First-principles data

Ar at a vacancy trap on the Mo sublattice of cubic trimolybdenum silicide (Mo3Si) (space group Pm-3n, cubic) was studied in r2SCAN meta-GGA (remark: not checked against measurements; the small cell strains the interstitial, raising its energy), where its log10 of the vacancy concentration per host atom required to trap 50% of the Ar at 100 °C equals -94.9, its log10 of the vacancy concentration per host atom required to trap 50% of the Ar at 400 °C equals -52.7 and its log10 of the vacancy concentration per host atom required to trap 50% of the Ar at 800 °C equals -33.2.

Within PBEsol on rescaled r2SCAN geometries, one argon atom captured by a single vacancy in cubic palladium (Pd) (space group Fm-3m, cubic) (remark: not checked against measurements; run without spin, though r2SCAN would give the crystal moments; the small cell strains the interstitial, raising its energy) is found to have a log10 of the vacancy concentration per host atom required to trap 50% of the Ar at 100 °C of -75.9, a log10 of the vacancy concentration per host atom required to trap 50% of the Ar at 400 °C of -41.7 and a log10 of the vacancy concentration per host atom required to trap 50% of the Ar at 800 °C of -25.8.

Ar at a vacancy trap on the Ta sublattice of trigonal ditantalum nitride (Ta2N) (space group P-31m, trigonal) was studied in RPBE on rescaled r2SCAN geometries (remark: not checked against measurements; the lowest interstitial has a host atom off its site, which may take a high barrier to reach; in the undisturbed crystal it would dissolve less, bind to vacancies more strongly and perhaps move faster), where its log10 of the vacancy concentration per host atom required to trap 50% of the Ar at 100 °C equals -84.5, its log10 of the vacancy concentration per host atom required to trap 50% of the Ar at 400 °C equals -47.0 and its log10 of the vacancy concentration per host atom required to trap 50% of the Ar at 800 °C equals -29.6.